DFT results

A missing oxygen atom in alpha-GeMg2O4 (Wyckoff position 8d at (0.16, 0.52, 0.27)) was studied in DD-RSH-CAM (remark: further charges may be stable), where its (+2/0) CTL above the VBM equals 4.16 eV and its (+2/0) CTL below the CBM equals 3.46 eV.
A missing scandium atom in B-type O3Sc2 [C2/m, #12] (4i position, fractional coordinates 0.19, 0, 0.14) was studied in r2SCAN with HSE06 band edges (remark: further charges may be stable), where its (+3/+1) CTL above the VBM equals 0.73 eV, its (+3/+1) CTL below the CBM equals 4.50 eV, its (+1/-2) CTL above the VBM equals 1.05 eV, its (+1/-2) CTL below the CBM equals 4.18 eV, its (-2/-3) CTL above the VBM equals 1.34 eV and its (-2/-3) CTL below the CBM equals 3.89 eV.
Within HSE06, a vacancy of Hf next to interstitial H in monoclinic HfO2 [P21/c] (remark: the host may rearrange around v_Hf–H_i(0)) is found to have a (0/-1) CTL above the VBM of 1.73 eV and a (0/-1) CTL below the CBM of 3.95 eV.
Within HSE06, the carbon-lithium pair (C_O–Li_i) in beta-Ga2O3 [C2/m, #12] (remark: the host may rearrange around C_O–Li_i(+3); the host may rearrange around C_O–Li_i(+4)) is found to have a (+4/+3) CTL above the VBM of 1.78 eV and a (+4/+3) CTL below the CBM of 2.40 eV.